Simulation summary

triclinic NaVWO6 (space group P-1) by r²SCAN -> volume 12.9 Å³ per atom